First-principles data

a-InGaZnO₄ obtained at a quenching rate of 3 K ps⁻¹, Zn atom (bonded to 4 O at 1.92 to 2.09 Å), pristine, quenched model 4 | r²SCAN with semicore states (remark: such values missed their lab check; a learned potential made the glass) | QCC C_Q for Zn-67: -26.0 MHz
H interstitial in amorphous In-Ga-Zn-O (In:Ga:Zn = 1:3:6), 154-atom supercell, sample 2 | HISS (remark: a learned potential made the glass; not checked against measurements) | E_c − E(+1/-1) between the ground-state sites of the two charge states (q = -1: hydride only): -0.21 eV | E_C − ε(+1/-1) with each charge state at its lowest-energy site: -0.01 eV
gaseous TiHF2, name: difluorohydridotitanium | ωB97X-D3(BJ) | q_Hirshfeld(Ti): 0.69 e | q_Hirshfeld(H): -0.17 e | Hirshfeld (stockholder) charge of each F atom: -0.26 e | Hirshfeld spin on Ti: 1.00 | Hirshfeld spin on H: -0.01 | per-atom F Hirshfeld spin population: 0.00
α-quartz SiO₂(0001) with a geminal silanol density of 9.7 nm⁻², etch step (*O)2SiF2 + CHF3(g) → (*O)SiF3 + *OCHF2 (CHF3 breaking the Si-O back bond), lateral cell size: 1.44 nm² | r²SCAN+rVV10 (remark: charges from the smooth valence density) | QTAIM charge of the reacting O atom in the transition state: -1.51 e | QTAIM charge of the reacting Si atom in the transition state: 3.29 e | QTAIM charge of the reacting C atom in the transition state: 1.63 e | QTAIM charge of the reacting F atom in the transition state: -0.85 e
diamond cubic Si (Fd-3m), interstitial Ti, charge +1, spin 3/2, about Td symmetry, nucleus: Si with 4 Si at 2.35 to 2.36 Å, 4.53 Å from the atom with the most spin, mean of 12 alike | PBEsol on HSE06 geometries | Voronoi spin population of the atom: 0.012 electrons
single Cu adatom on the Cu_0.75Pd_0.25 surface alloy on Cu(111) (alloyed in the top layer only) | RPBE (remark: the same calculation in r2SCAN+rVV10 missed its lab check on metal adatoms; the added element's arrangement is assumed) | adsorption energy referenced to the isolated gas-phase atom (negative if bound): -2.245 eV
Mo (110), bare, reaction EtOH → OEt* + H* (by O-H scission; EtOH = ethanol), 1.12 nm² periodic slab model | RPBE//r²SCAN+rVV10 (remark: r2SCAN+rVV10 missed its lab check on barriers) | activation barrier relative to the adsorbed state: 0.29 eV | saddle-point energy relative to the isolated reactants: 0.16 eV
bare GaAs(110), O atom (in O2; bonded to O, and to As of the surface) of reacted O3 (split into O2 (on As and Ga) and O (on Ga)), coverage 0.74 per nm² | HSE06 ΔSCF on r²SCAN+rVV10 geometries (remark: not checked against measurements; other products may be lower; less sure, as electrons probably drifted into a level that the hole pulls down) | O 1s BE shift (reference: O attached to O in O₃ vapor): -4.94 eV
the gas-phase reaction WCl4 → WCl3 + Cl | PBE0-D3(BJ) | d(W-Cl) to the leaving ligand in the reactant: 2.237 Å | total Wiberg-Mayer bond order to the dissociating ligand: 1.03 | inverse compliance constant of the breaking bond: 295 N/m | Σq_Bader over the atoms of the leaving ligand, reactant state: -0.50 e | electronic dissociation energy to frozen fragments: 413 kJ mol⁻¹
Ga₂O₃ with an amorphous structure, Ga atom (bonded to 4 O; 2.86 Å from the defect) at an O vacancy holding two H (charge 0; as two H on metals; the missing O was bonded to 3 Ga; nearest metals Ga at 1.7 Å, Ga at 1.9 Å, Ga at 2.1 Å, Ga at 2.9 Å and Ga at 3.2 Å) | HSE06 on r²SCAN geometries (remark: such values missed their lab check; a learned potential made the glass) | ⁷¹Ga QCC (C_Q): 26.3 MHz
amorphous-phase SnO₂, reaction Sn-O + HF → Sn-F + H-O of one molecule with one Sn-O bond, prior to adsorption, one representative bond of length 2.05 Å between the Sn to be attacked (bound to 6 O) and the leaving O (bound to 3 Sn, at 102° and 130° to the bond) | r²SCAN+rVV10 (remark: a learned potential made the glass) | net atomic charge on the attacked Sn (Bader): 2.55 e | Bader charge on the leaving O atom: -1.29 e
gaseous MoCl5(NH2), name: amidopentachloromolybdenum | ωB97M-V//ωB97X-D3(BJ) | Cl(3p) character of the hole left by vertical ionisation: 99 % | r_rms of the orbital vacated on vertical ionisation: 2.1 Å
dissociative electron ionisation of an isolated BiI molecule (products: Bi, I⁺, 2 e⁻) | B2GP-PLYP-D3(BJ)//ωB97X-D3(BJ) (remark: not checked against measurements) | minimum energy thermochemically required for the reaction at 0 K: 12.44 eV
alpha-aluminium trifluoride, point defect S_F | r²SCAN with HSE06 band edges (remark: this method missed its lab check on levels) | 0–0 transition energy for hole capture starting from charge state -1: 6.50 eV | Franck-Condon shift d_FC for capture of a hole by a center of charge -1: 1.47 eV | average phonon energy for hole capture in charge state -1: 70 meV | lower-bound estimate of the Huang–Rhys parameter S for hole trapping in charge state -1: 21.0 | classical activation energy for non-radiative capture of a hole by the defect with charge -1: 4.31 eV | FWHM at 300 K of the luminescence from hole capture by a centre of charge -1: 0.81 eV
fluorinated monoclinic-phase ZrO₂(-111) in a rearranged configuration with surface fluorine, at an adsorbed HF loading of 3.0/nm², in-plane supercell area: 1.33 nm2 | r²SCAN+rVV10 (remark: a rebuilt layer, which a real surface needn't reach; from a provisional projection) | avg. ICOHP (O–Zr back bonds, intact), before modification, surface O binding 1 added H: -4.63 eV | mean ICOHP of the intact O–Zr back bonds after modification, for surface O bonded to 1 added H: -3.20 eV
RuCl(CO)₂* → RuCl(CO)* + CO* on Al-terminated RuAl(100) | RPBE//rev-vdW-DF2 (remark: this method puts whole depositions too far uphill) | reaction energy at infinite separation of the adsorbed species: 1.12 eV
gas-phase reaction Sb(OtBu)3 → Sb(OH)(OtBu)2 + Me2C=CH2 | CCSD(T)//PBE0-D3(BJ) (remark: not checked against measurements) | ΔH‡ (298 K), one step: 232.1 kJ mol⁻¹
gaseous HfF2⁻, doublet, anion of: hafnium difluoride | ωB97X-D3(BJ) | q_Hirshfeld(Hf): -0.25 e | Hirshfeld (stockholder) charge of each F atom: -0.38 e | Hirshfeld spin on Hf: 0.99 | per-atom F Hirshfeld spin population: 0.00
fifth transition state in the aqueous cleavage of the Si-N bond of Si(NH2)3-NHSiH3 (a cluster model of silicon nitride) by H3PO4, 3 further explicit waters, etchant at 1 mol/L, associative path; at this point: Si-N breaks | B3LYP-D4/C-PCM | distance between the central Si and the leaving N: 2.838 Å | imaginary frequency magnitude: 95 cm^-1
second transition state in the aqueous cleavage of the Si-O bond of SiH2(OSiH3)-OSiH3 (a cluster model of hydrogen silsesquioxane) by HF2⁻, 3 further explicit waters, etchant at 1 mol/L, associative path; at this point: Si-O breaks and H transfer | B3LYP-D4/C-PCM | distance between the central Si and the leaving O: 1.959 Å | imaginary frequency magnitude: 101 cm^-1
Li₅In₄ (No. 164), DFT-r2SCAN optimised crystal structure | r²SCAN with spin–orbit coupling + Boltzmann transport with a constant mean free path (remark: not checked against measurements) | orbital magnetoresistance with the field perpendicular to the current (three-axis average, field × mean free path = 100 T nm): 1.4 % | orbital magnetoresistance with the field perpendicular to the current (three-axis average, field × mean free path = 1000 T nm): 33 % | longitudinal Lorentz-force magnetoresistance Δρ/ρ_0 (three-axis mean, B × mean free path = 100 T nm): 0.72 % | longitudinal Lorentz-force magnetoresistance Δρ/ρ_0 (three-axis mean, B × mean free path = 1000 T nm): 26 %
F_O in amorphous In-Zn oxide (In:Zn = 1:2) | HSE06 (relaxed in HSE06) (remark: a learned potential made the glass; not checked against measurements) | standard deviation across sites of the reaction energy ΔE for V_O (q = +2) + ½F₂ → filled vacancy (q = +1) at E_F = E_CBM: 0.66 eV
Al₃Ir (No. 194), point defect Ir_Al, 4f Wyckoff site of Al | RPBE + defect scattering theory (remark: not checked against measurements; the lattice has imaginary phonons in one or more functionals) | orientationally averaged specific residual resistivity (dilute limit): 58.6 μΩ cm per at.%
In (single atom) / free-standing pristine 1L GaS | rev-vdW-DF2 on r²SCAN+rVV10 geometries (remark: the same calculation in r2SCAN+rVV10 missed its lab check) | maximum binding energy over all sites, relative to the free atom (positive = bound): 0.93 eV | energy at the penetration transition state, referenced to the free atom: 2.37 eV